{"formula": "tetragonal Ti2TaFe3", "sg": "No. 123", "xc": "r²SCAN", "rigidity modulus [GPa]": 86.4, "Young's modulus E [GPa]": 220, "Poisson's ratio (μ)": 0.28, "density ρ [g/cm^3]": 9.09, "bulk modulus [GPa]": 164, "universal anisotropy index (5G_V/G_R + K_V/K_R − 6)": 0.15}
{"formula": "rhombohedral Y3Pt7Cu2", "sg": "No. 166", "xc": "r²SCAN", "rigidity modulus [GPa]": 57.4, "Young's modulus E [GPa]": 155, "Poisson's ratio (μ)": 0.35, "density ρ [g/cm^3]": 13.8, "bulk modulus [GPa]": 176, "universal anisotropy index (5G_V/G_R + K_V/K_R − 6)": 0.91}
{"formula": "orthorhombic HfMoGe", "sg": "No. 62", "xc": "r²SCAN", "rigidity modulus [GPa]": 101, "Young's modulus E [GPa]": 258, "Poisson's ratio (μ)": 0.27, "density ρ [g/cm^3]": 11.3, "bulk modulus [GPa]": 188, "universal anisotropy index (5G_V/G_R + K_V/K_R − 6)": 0.48}
{"formula": "tetragonal MnCrSnO6", "sg": "No. 102", "xc": "r2SCAN+U", "rigidity modulus [GPa]": 109, "Young's modulus E [GPa]": 283, "Poisson's ratio (μ)": 0.30, "density ρ [g/cm^3]": 5.79, "bulk modulus [GPa]": 231, "universal anisotropy index (5G_V/G_R + K_V/K_R − 6)": 1.5}